Simulation summary

r2SCAN gives a Zn atom (bonded to 4 O at 1.92 to 2.06 Å) in Ga-Zn-O in the amorphous phase (Ga:Zn at. ratio 1:5) (pristine, quenched model 3) (remark: such values missed their lab check; a learned potential made the glass) a QCC C_Q for Zn-67 of -21.6 MHz and an asymmetry parameter η of the electric field gradient tensor of 0.49. r2SCAN predicts that a Zn atom (bonded to 4 O; 3.95 Å from the defect) at an O vacancy holding two H (charge 0; as two H on metals; the missing O was bonded to 1 Ga and 3 Zn; nearest metals Zn at 2.0 Å, Ga at 2.2 Å, Zn at 2.3 Å, Zn at 2.3 Å and Ga at 3.3 Å) in amorphous Ga-Zn oxide (Ga:Zn = 1:2) (remark: such values missed their lab check; a learned potential made the glass; the sign means little, as η is near 1) has a QCC C_Q for Zn-67 of -19.4 MHz and an asymmetry parameter η of the electric field gradient tensor of 0.97. r2SCAN predicts that a Zn atom (bonded to 5 O; 2.65 Å from the defect) at interstitial H (charge +1; as a hydroxyl; nearest metals Zn at 2.3 Å, Ga at 2.6 Å, Ga at 2.6 Å, Zn at 2.6 Å and Zn at 2.7 Å) in Ga-Zn-O in the amorphous phase (Ga:Zn at. ratio 1:1) (remark: such values missed their lab check; a learned potential made the glass) has a QCC C_Q for Zn-67 of 13.1 MHz and an asymmetry parameter η of the electric field gradient tensor of 0.81. HSE06 on r²SCAN geometries gives a Zn atom (neighbours O at 1.88, 1.98 and 2.01 Å; H at 1.68 Å; nearest metal Zn at 2.88 Å; 1.68 Å from the defect) at an O vacancy with two H 4.1 and 4.2 Å away (charge 0; as two H on metals; the missing O was bonded to 4 In; the metals nearest to the vacant site are In at 2.3 Å, In at 2.6 Å, In at 2.6 Å, In at 2.8 Å and Zn at 3.0 Å) in In-Zn-O in the amorphous phase (In:Zn at. ratio 1:2) (remark: such values missed their lab check; a learned potential made the glass) a QCC C_Q for Zn-67 of 14.8 MHz and an asymmetry parameter η of the electric field gradient tensor of 0.68. LAK on r²SCAN geometries predicts that a Zn atom (bonded to 4 O; 3.07 Å from the defect) at an O vacancy holding one H (charge -1; as H on metal; the missing O was bonded to 1 In and 3 Zn; nearest metals Zn at 1.9 Å, Zn at 2.0 Å, Zn at 2.1 Å, In at 2.2 Å and Zn at 3.1 Å) in In-Zn-O in the amorphous phase (In:Zn at. ratio 1:3) (remark: such values missed their lab check; a learned potential made the glass; it may ionize in a larger cell; metals trap two of the electrons, and in HSE06 such forms are almost never as stable as charge +1) has a QCC C_Q for Zn-67 of 11.0 MHz. r2SCAN gives a Zn atom (bonded to 4 O at 1.93 to 2.06 Å) in amorphous In-Zn oxide (In:Zn = 1:5) (defect-free, quenched sample 5) (remark: such values missed their lab check; a learned potential made the glass) a QCC C_Q for Zn-67 of -18.7 MHz and an asymmetry parameter η of the electric field gradient tensor of 0.19.